Relaxed structures from a DFT study of these cases, among others:
- the reaction AlH* + F* + H2(g) → AlH2* + HF(g) at a top Al atom (originally bonded to 6 F) on α-AlF3(01-12) at its sixfold site
- the reaction AlH2* + F* → Al vacancy + AlH2F(g) at a top Al atom (originally bonded to 6 F) on α-AlF3(01-12) at its sixfold site
- the reaction Al* + 3 F* → Al vacancy + AlF3(g) at a top Al atom (originally bonded to 6 F) on α-AlF3(01-12) at its sixfold site
- the reaction Al* + 3 F* + 2 H2(g) → Al vacancy + AlH2F(g) + 2 HF(g) at a top Al atom (originally bonded to 6 F) on α-AlF3(01-12) at its sixfold site
- the vacancy left by removing a top Al atom (originally bonded to 6 F) and 3 F on α-AlF3(01-12) at its sixfold site
- the etch reaction AlF3(s) + 2 H2(g) → AlH2F(g) + 2 HF(g) of bulk AlF3 (R-3c)
- gaseous AlH2F
- the reaction AlH* + F* + SiH4(g) → AlH2* + SiH3F(g) at a top Al atom (originally bonded to 6 F) on α-AlF3(01-12) at its sixfold site

They can include metastable forms and reference structures, such as a clean host or a free molecule. Learned potentials proposed many of the starting structures, and made any amorphous part.

A slab (Al48F142H2), relaxed in r2SCAN+rVV10 with the first 56 atoms held:
192
Lattice="13.872 0 0 0.5614 13.8607 0 0 0 30" pbc="T T F"
F 6.68 0.451 6
F 13.616 0.451 6.001
F 3.353 3.916 6
F 10.285 3.914 6.001
F 6.958 7.379 6.001
F 13.898 7.383 6
F 3.633 10.847 6
F 10.57 10.849 6
F 1.965 0.369 7.363
F 8.901 0.369 7.363
F 3.991 1.794 7.396
F 10.927 1.794 7.397
F 5.574 3.834 7.363
F 12.509 3.834 7.362
F 0.663 5.26 7.395
F 7.6 5.259 7.396
F 2.246 7.3 7.363
F 9.181 7.299 7.362
F 4.272 8.725 7.396
F 11.207 8.725 7.395
F 5.854 10.765 7.363
F 12.791 10.765 7.363
F 0.944 12.19 7.396
F 7.88 12.19 7.396
Al 0.153 0.141 7.579
Al 7.089 0.141 7.579
Al 3.762 3.606 7.579
Al 10.697 3.606 7.58
Al 0.434 7.072 7.579
Al 7.37 7.071 7.579
Al 4.042 10.536 7.579
Al 10.978 10.537 7.579
Al 3.605 0.18 7.966
Al 10.541 0.18 7.967
Al 0.277 3.646 7.966
Al 7.214 3.645 7.967
Al 3.886 7.111 7.966
Al 10.822 7.111 7.965
Al 0.559 10.576 7.966
Al 7.494 10.576 7.966
F 6.93 1.913 8.076
F 13.866 1.913 8.076
F 2.002 3.298 8.083
F 8.938 3.297 8.086
F 3.603 5.378 8.076
F 10.539 5.378 8.075
F 5.611 6.763 8.085
F 12.546 6.763 8.082
F 7.211 8.843 8.075
F 14.147 8.843 8.077
F 2.283 10.227 8.084
F 9.219 10.228 8.083
F 3.883 12.308 8.076
F 10.819 12.308 8.077
F 5.891 13.693 8.084
F 12.827 13.693 8.084
F 4.139 3.338 9.424
F 11.078 3.338 9.422
F 0.812 6.803 9.423
F 7.749 6.803 9.422
F 4.421 10.269 9.423
F 11.359 10.273 9.425
F 1.085 13.736 9.429
F 8.026 13.735 9.423
F 3.294 0.601 9.617
F 10.241 0.599 9.621
F 6.899 4.071 9.614
F 13.838 4.067 9.616
F 3.575 7.533 9.616
F 10.512 7.534 9.615
F 7.183 10.999 9.614
F 14.121 10.998 9.617
F 5.458 0.598 10.883
F 12.39 0.593 10.917
F 0.665 2.012 10.885
F 7.605 2.017 10.876
F 2.13 4.059 10.879
F 9.067 4.066 10.871
F 4.277 5.479 10.882
F 11.215 5.48 10.878
F 5.739 7.527 10.878
F 12.677 7.526 10.879
F 0.952 8.943 10.881
F 7.887 8.943 10.872
F 2.413 10.991 10.88
F 9.35 10.992 10.877
F 4.56 12.409 10.884
F 11.498 12.413 10.902
Al 0.275 0.273 11.149
Al 7.207 0.276 11.143
Al 3.883 3.739 11.141
Al 10.817 3.742 11.138
Al 0.556 7.204 11.141
Al 7.492 7.206 11.139
Al 4.165 10.67 11.142
Al 11.101 10.671 11.143
Al 7.354 3.745 11.348
Al 7.636 10.671 11.347
Al 3.747 0.277 11.355
Al 10.672 0.28 11.37
Al 0.417 3.742 11.352
Al 4.027 7.208 11.352
Al 10.963 7.208 11.351
Al 0.701 10.671 11.352
F 3.495 2.04 11.616
F 10.425 2.046 11.616
F 5.6 3.42 11.611
F 12.534 3.42 11.611
F 7.103 5.509 11.611
F 14.04 5.506 11.615
F 2.273 6.883 11.611
F 9.21 6.884 11.61
F 3.776 8.971 11.615
F 10.714 8.971 11.614
F 5.882 10.346 11.608
F 12.819 10.347 11.611
F 7.382 12.433 11.611
F 14.324 12.434 11.62
F 2.555 13.813 11.614
F 9.484 13.811 11.604
F 6.927 0.742 12.875
F 13.857 0.736 12.888
F 3.575 4.202 12.878
F 10.511 4.21 12.874
F 7.187 7.671 12.876
F 14.123 7.668 12.878
F 3.861 11.134 12.879
F 10.795 11.129 12.88
F 4.138 0.005 13.074
F 10.994 0.024 13.113
F 0.809 3.469 13.07
F 7.754 3.482 13.063
F 4.418 6.933 13.07
F 11.355 6.93 13.068
F 1.095 10.393 13.069
F 8.031 10.374 13.057
F 4.275 2.139 14.414
F 11.176 2.144 14.432
F 5.731 4.096 14.405
F 12.665 4.084 14.413
F 0.94 5.602 14.412
F 7.875 5.609 14.411
F 2.405 7.553 14.417
F 9.342 7.558 14.417
F 4.548 9.067 14.412
F 11.499 9.06 14.401
F 6.02 11.011 14.405
F 12.952 11.017 14.414
F 1.227 12.529 14.404
F 8.182 12.509 14.353
Al 0.394 0.406 14.536
Al 7.381 0.401 14.523
F 2.139 0.615 14.459
H 9.014 0.58 14.527
Al 3.99 3.874 14.526
Al 10.921 3.885 14.522
Al 0.663 7.34 14.527
Al 7.597 7.345 14.526
Al 4.277 10.805 14.526
Al 11.209 10.793 14.525
Al 3.927 0.388 14.922
Al 0.56 3.856 14.912
Al 7.491 3.862 14.909
Al 4.169 7.321 14.915
Al 11.107 7.325 14.912
Al 0.845 10.787 14.911
Al 7.787 10.788 14.895
Al 10.811 0.386 14.982
F 5.731 0.085 15.079
F 12.633 0.085 15.103
F 0.26 2.056 15.131
F 7.215 2.067 15.109
F 2.361 3.553 15.097
F 9.295 3.575 15.104
F 3.865 5.52 15.131
F 10.807 5.527 15.133
F 5.969 7.021 15.097
F 12.908 7.018 15.099
F 0.542 8.986 15.133
F 7.473 8.988 15.134
F 2.647 10.489 15.098
F 9.582 10.458 15.089
F 4.171 12.448 15.139
F 11.079 12.427 15.152
F 3.658 0.808 16.506
H 10.511 0.781 16.47
F 0.261 4.274 16.492
F 7.191 4.279 16.489
F 3.875 7.742 16.494
F 10.816 7.751 16.49
F 0.551 11.215 16.49
F 7.503 11.234 16.471
